With r2SCAN, we obtain for Hf3In4O12 (space group P-1, #2) an incompressibility of 185 GPa. With r²SCAN+rVV10, we obtain for thorium monosilicide (ThSi) (space group Fm-3m, #225) an incompressibility of 92 GPa. With r2SCAN, we obtain for TiCr3S6 (space group P-31c, #163) an incompressibility of 75 GPa. With r²SCAN+rVV10, we obtain for AlPtF7 (space group P2_1/c, #14) an incompressibility of 40 GPa. Calculations on Rh3Ni7Ca2 (space group P6/mmm, #191) with r2SCAN yield an incompressibility of 144 GPa. Calculations on NiGaSb (space group R-3m) with r2SCAN yield an incompressibility of 101 GPa. Calculations on Sc2TiTa2N5 (space group R-3m) with r2SCAN yield an incompressibility of 285 GPa. With r2SCAN, we obtain for Cu3Os5Er8 (space group Pm-3m, #221) an incompressibility of 122 GPa. Calculations on SnZrK2Te4 (space group P2/c, #13) with r²SCAN+rVV10 yield an incompressibility of 31 GPa. Calculations on Ni3GeSi5 (space group P3m1) with r2SCAN yield an incompressibility of 154 GPa. With r2SCAN, we obtain for In5ZnMg6 (space group P2/m, #10) an incompressibility of 49 GPa. With r2SCAN, we obtain for CsCo20As6 (space group Cmmm) an incompressibility of 113 GPa. Calculations on Zn3AsTe2 (space group Cmc2_1, #36) with r2SCAN yield an incompressibility of 53 GPa. Calculations on NiPdAl2Si2 (space group P-4m2) with r2SCAN yield an incompressibility of 146 GPa. With r2SCAN, we obtain for Ti24Au9N16 (space group Cm, #8) an incompressibility of 199 GPa. Calculations on Ti7S8 (space group Amm2, #38) with PBEsol yield an incompressibility of 120 GPa. With r2SCAN, we obtain for PrSi2 (space group I41/amd) an incompressibility of 84 GPa. Calculations on Bi3O4Cl (space group I23, #197) with r2SCAN yield an incompressibility of 43 GPa. Calculations on Ta2ZrSi2C2 (space group R-3m, #166) with r2SCAN yield an incompressibility of 204 GPa. Calculations on Sc2Hf3O3 (space group P63/mmc) with r2SCAN yield an incompressibility of 165 GPa. Calculations on Ni5Si (space group Cmmm, #65) with r2SCAN yield an incompressibility of 228 GPa. With r2SCAN, we obtain for Al4W3N8 (space group P63/mmc) an incompressibility of 302 GPa. Calculations on GaZn23Ni34NaGe5 (space group Cmmm, #65) with r2SCAN yield an incompressibility of 165 GPa. Calculations on Ra2Hf6N9 (space group P-1) with r2SCAN yield an incompressibility of 131 GPa. With r²SCAN+U, we obtain for Ba4Mn3HfP8O32 (space group C2/m, #12) an incompressibility of 72 GPa. With r²SCAN+rVV10, we obtain for Ga4As2O9 (space group Pbam, #55) an incompressibility of 109 GPa. With r2SCAN, we obtain for Au2CaCsAs2 (space group P-3m1, #164) an incompressibility of 49 GPa. With r²SCAN+rVV10, we obtain for Ba4Sb2Te (space group Cc, #9) an incompressibility of 31 GPa. With r2SCAN, we obtain for NiLa2Si (space group Amm2, #38) an incompressibility of 62 GPa. Calculations on GeB39P40 (space group P-4, #81) with r²SCAN+rVV10 yield an incompressibility of 169 GPa. With r²SCAN+rVV10, we obtain for Zn2Cd3TeSe4 (space group Imm2, #44) an incompressibility of 55 GPa. With r²SCAN+rVV10, we obtain for HgSb2 (space group P-3m1, #164) an incompressibility of 34 GPa.